Simulation summary

| crystal | symmetry | system | theory | remark | result |
|---|---|---|---|---|---|
| B1 PbSe | - | chlorine interstitial defect, at the chemical-potential limit giving the lowest formation energy, Δμ(Cl) = -1.52 eV (elemental reference) | r2SCAN+rVV10 with HSE06 band edges | a lower state may be missing; the guest may have taken a host atom's site; not checked against measurements | defect formation energy at the valence band maximum (q = +1) 1.97 eV |
| zincblende ZnS | - | arsenic substitutional on zinc, chemical potentials referenced to the elemental phases | HSE06 hybrid DFT | not checked against measurements | defect formation energy at the valence band maximum (q = -1) 6.75 eV |
| m-ZrO₂ | - | arsenic substitutional on oxygen, at the 4e position with 3 Zr and 1 O nearest neighbours, average bond length 2.21 Å, with elemental reservoirs | HSE06 hybrid DFT | an unsure finite-size correction; not checked against measurements | defect formation energy at the valence band maximum (q = +7) -7.46 eV |
| cubic ordered ZnSe₀.₂₅S₀.₇₅ | P4̄3m, no. 215 | gold substitutional on zinc, chemically ordered alloy, growth conditions giving the lowest formation energy, Δμ(Au) = -0.26 eV, Δμ(Zn) = -1.7 eV with respect to elemental Au and Zn | r2SCAN with HSE06 band edges | not checked against measurements | defect formation energy at the valence band maximum (q = +2) 1.44 eV; defect formation energy at the valence band maximum (q = +1) 1.09 eV; defect formation energy at the valence band maximum (q = -1) 2.63 eV; ΔHf (EF = E_VBM + Eg/2) 1.12 eV |
| tetragonal perovskite PbTiO₃ | - | platinum substitutional on titanium, dopant-favourable growth limit, (Δμ_Pt, Δμ_Ti) = (-0.12, -8.05) eV with respect to the elements | r2SCAN with HSE06 band edges + a polaron self-interaction correction | not checked against measurements | defect formation energy at the valence band maximum (q = +1) 0.82 eV |
| rhombohedral BaTiO₃ | R3m, no. 160 | silicon substitutional on oxygen, chemical potentials referenced to the elemental phases | HSE06 hybrid DFT | not checked against measurements | defect formation energy at the valence band maximum (q = +4) -4.34 eV; defect formation energy at the valence band maximum (q = +2) 2.36 eV; defect formation energy at the valence band maximum (q = 0) 9.96 eV |
| cubic ordered Mg₀.₂₅Zn₀.₇₅Se | P4̄3m, no. 215 | antimony substitutional on zinc, chemically ordered alloy, growth conditions giving the lowest formation energy, Δμ(Sb) = 0 eV, Δμ(Zn) = -1.21 eV with respect to elemental Sb and Zn | r2SCAN with HSE06 band edges | an unsure finite-size correction; not checked against measurements | defect formation energy at the valence band maximum (q = +3) -0.20 eV |
| rhombohedral Pb₂ZrTiO₆ | R3m, no. 160 | rhodium substitutional on lead, Wyckoff 3a site with 9 O neighbours, mean distance 2.77 Å, chemical potentials set to the elemental phases | HSE06 hybrid DFT | a hybrid suits this metal reservoir poorly; not checked against measurements | defect formation energy at the valence band maximum (q = 0) 1.85 eV; defect formation energy at the valence band maximum (q = -1) 3.72 eV |
| cubic ordered In₀.₇₅Al₀.₂₅As | P4̄3m, no. 215 | bromine substitutional on arsenic, chemically ordered alloy, growth conditions giving the lowest formation energy, Δμ(Br) = -1.55 eV, Δμ(As) = -0.72 eV with respect to elemental Br and As | r2SCAN+rVV10 with HSE06 band edges | not checked against measurements | defect formation energy at the valence band maximum (q = +2) -0.08 eV; ΔHf (EF = E_VBM + Eg/2) 0.96 eV |
| alpha-Bi₂Se₃ | - | titanium substitutional on bismuth, dopant-favourable growth limit, (Δμ_Ti, Δμ_Bi) = (-2.47, 0) eV with respect to the elements | r2SCAN+rVV10 with HSE06 band edges + a hydrogenic model with r2SCAN's band mass | not checked against measurements | defect formation energy at the valence band maximum (q = 0) 0.74 eV |
| cubic perovskite SrTiO₃ | - | beryllium substitutional on titanium, dopant-favourable growth limit, (Δμ_Be, Δμ_Ti) = (-4.85, -8.87) eV with respect to the elements | r2SCAN with HSE06 band edges | not checked against measurements | defect formation energy at the valence band maximum (q = +2) 1.04 eV; defect formation energy at the valence band maximum (q = +1) 2.05 eV; defect formation energy at the valence band maximum (q = 0) 3.14 eV; defect formation energy at the valence band maximum (q = -2) 5.02 eV; ΔHf (EF = E_VBM + Eg/2) 1.69 eV |
| InAl3P4 | P-43m | Rh on Al's site, an ordered alloy, in the growth that favours it most, with chemical potentials relative to the elements of -1.3 eV for Rh and -1.03 eV for Al | r2SCAN with HSE06 band edges | an unsure finite-size correction; not checked against measurements | defect formation energy at the valence band maximum (q = -3) 9.24 eV |
| Zn2SnO4 | P4122 | Ti on Zn's site, on the 4a site with 6 O neighbours at a mean 2.13 Å, in the growth that favours it most, with chemical potentials relative to the elements of -4.46 eV for Ti and -0.48 eV for Zn | r2SCAN with HSE06 band edges | not checked against measurements | defect formation energy at the valence band maximum (q = +2) -4.97 eV; ΔHf (EF = E_VBM + Eg/2) -1.70 eV |
| monoclinic ordered Ga₀.₁₂₅Al₀.₈₇₅N | Cm, no. 8 | bismuth substitutional on aluminum, ordered alloy, 4-fold N-coordinated 4b site, mean host bond length 1.89 Å, optimal growth conditions for incorporation on this site, μ(Bi) = 0 eV and μ(Al) = -2.23 eV with respect to the elements | r2SCAN with HSE06 band edges | not checked against measurements | defect formation energy at the valence band maximum (q = +2) 1.13 eV; defect formation energy at the valence band maximum (q = +1) 2.89 eV; defect formation energy at the valence band maximum (q = 0) 5.47 eV; defect formation energy at the valence band maximum (q = -1) 10.31 eV; defect formation energy at the valence band maximum (q = -2) 15.44 eV; ΔHf (EF = E_VBM + Eg/2) 5.47 eV |
| stibnite Sb₂S₃ | Pnma, no. 62 | gold substitutional on antimony, Wyckoff 4c, CN = 6 (S), d_avg = 2.84 Å, growth conditions minimizing the formation energy, with μ_Au − μ_Au(element) = -0.18 eV and μ_Sb − μ_Sb(element) = -0.8 eV | r2SCAN+rVV10 with HSE06 band edges | not checked against measurements | defect formation energy at the valence band maximum (q = +2) 0.29 eV; defect formation energy at the valence band maximum (q = +1) 1.02 eV; defect formation energy at the valence band maximum (q = 0) 0.81 eV; defect formation energy at the valence band maximum (q = -1) 1.66 eV; defect formation energy at the valence band maximum (q = -2) 2.49 eV; ΔHf (EF = E_VBM + Eg/2) 0.67 eV |
| monoclinic ordered In₀.₁₂₅Al₀.₈₇₅N | Cm, no. 8 | cerium substitutional on indium, ordered alloy, Ce and In chemical potentials of -3.43 and 0 eV, respectively, referenced to the pure elements | r2SCAN with HSE06 band edges | not checked against measurements | defect formation energy at the valence band maximum (q = +1) 0.10 eV; defect formation energy at the valence band maximum (q = 0) 3.06 eV; defect formation energy at the valence band maximum (q = -1) 8.18 eV; ΔHf (EF = E_VBM + Eg/2) 2.37 eV |
| orthorhombic Si₂CN₄ | Aea2, no. 41 | copper substitutional on silicon, chemical potentials referenced to the elemental phases | HSE06 hybrid DFT | not checked against measurements | defect formation energy at the valence band maximum (q = -3) 16.31 eV |
| ferroelectric LiTaO₃ | R3c, no. 161 | erbium substitutional on tantalum, dopant-favourable growth limit, (Δμ_Er, Δμ_Ta) = (-8.34, -8.51) eV with respect to the elements | r2SCAN with HSE06 band edges + a polaron self-interaction correction | the guest's 4f shell is frozen; not checked against measurements | defect formation energy at the valence band maximum (q = -1) 5.56 eV |
| rhombohedral perovskite LaAlO₃ | - | arsenic interstitial defect, at the chemical-potential limit giving the lowest formation energy, Δμ(As) = 0 eV (elemental reference) | r2SCAN with HSE06 band edges | a lower state may be missing; not converged with the cell's size; not checked against measurements | defect formation energy at the valence band maximum (q = -2) 18.68 eV |
| antimonselite (Sb₂Se₃) | - | palladium interstitial defect, at the chemical-potential limit giving the lowest formation energy, Δμ(Pd) = -0.7 eV (elemental reference) | r2SCAN+rVV10 with HSE06 band edges | a lower state may be missing; not checked against measurements | defect formation energy at the valence band maximum (q = +4) -0.63 eV; defect formation energy at the valence band maximum (q = +3) -0.32 eV; defect formation energy at the valence band maximum (q = +2) -0.05 eV; defect formation energy at the valence band maximum (q = +1) 0.73 eV; defect formation energy at the valence band maximum (q = 0) 1.11 eV; defect formation energy at the valence band maximum (q = -1) 2.26 eV |
| Aurivillius-phase SrBi₂Ta₂O₉ | Cmc2₁, no. 36 | iridium substitutional on bismuth, dopant-favourable growth limit, (Δμ_Ir, Δμ_Bi) = (0, -1.24) eV with respect to the elements | r2SCAN with HSE06 band edges | not checked against measurements | defect formation energy at the valence band maximum (q = -1) 5.53 eV; defect formation energy at the valence band maximum (q = -2) 8.83 eV; ΔHf (EF = E_VBM + Eg/2) 2.30 eV |
| monoclinic BiSbTe₃ | P2/m, no. 10 | barium substitutional on antimony, chemically ordered alloy, growth conditions giving the lowest formation energy, Δμ(Ba) = -4.34 eV, Δμ(Sb) = -0.33 eV with respect to elemental Ba and Sb | r2SCAN+rVV10 with HSE06 band edges | an unsure finite-size correction; not checked against measurements | defect formation energy at the valence band maximum (q = -1) 1.14 eV; ΔHf (EF = E_VBM + Eg/2) 0.84 eV |
| cubic Sc₂O₃ | - | silicon substitutional on oxygen, dopant-favourable growth limit, (Δμ_Si, Δμ_O) = (0, -5.27) eV with respect to the elements | r2SCAN with HSE06 band edges | not checked against measurements | defect formation energy at the valence band maximum (q = +3) -6.37 eV; defect formation energy at the valence band maximum (q = +2) -2.65 eV; defect formation energy at the valence band maximum (q = +1) 1.18 eV; defect formation energy at the valence band maximum (q = 0) 4.61 eV; defect formation energy at the valence band maximum (q = -1) 9.25 eV; defect formation energy at the valence band maximum (q = -2) 14.10 eV |
| zinc-blende GaSb | F-43m | interstitial Ag, in the growth that favours it most, with chemical potentials relative to the elements of 0 eV for Ag | r2SCAN+rVV10 with HSE06 band edges + a hydrogenic model with r2SCAN's band mass | an unsure finite-size correction; a lower state may be missing; not checked against measurements | defect formation energy at the valence band maximum (q = 0) 1.91 eV |